Mg4Rh in I4/m / r²SCAN / shear modulus 35.5 GPa / Young's modulus E 87.5 GPa / negative ratio of transverse to axial strain 0.23 / ρ$_{calc}$ 3.51 g/cm^3 / bulk modulus B 52.0 GPa / universal anisotropy index A^U 2.9
Sr$_2$Sc$_2$Sb$_2$S in I4/mmm / r²SCAN+rVV10 / bare Drude plasma energy 2.30 eV / lowest principal unscreened plasma frequency 1.38 eV / lowest plasmon energy 13.37 eV / solar energy absorption of an opaque layer 65 % / T$_{vis}$ of a 10 nm film 44 % / spectral width of the indefinite-permittivity range 0.00 eV
Ni$_5$Pt in C2/m / r²SCAN / net magnetization 0.69 T / electron spin polarisation at ε$_F$ -67 %
SrPt3Sn2 in P6/mmm / r²SCAN / minimum Pt–Sn interatomic distance 2.71 Å / minimum Sr–Sn interatomic distance 3.42 Å
Hf2C in Fd-3m / r²SCAN / mean Bader effective charge Q$_B$ of Hf 1.18 e / mean Bader effective charge Q$_B$ of C -2.37 e
Fe2P-type Mn2P in P-62m / r²SCAN / volume dependence of the magnetic moment, ∂ln m/∂ln V 1.31 / bulk modulus B 105 GPa
MnCrGeO$_6$ in P4$_2$nm / r²SCAN+U / band gap pressure coefficient 13.4 meV/GPa / calculated derivative of the band gap with respect to ln V -3.36 eV / calculated V(∂E$_g$^dir/∂V) -2.96 eV / volume dependence of the magnetic moment, ∂ln m/∂ln V 0.53 / bulk modulus B 252 GPa
Zr$_4$SiC$_2$P in P$\bar{6}$m2 / r²SCAN / reflectance at a wavelength of 450 nm 43 % / reflectance at a wavelength of 550 nm 48 % / reflectance at a wavelength of 633 nm 57 % / reflectance at a wavelength of 650 nm 59 %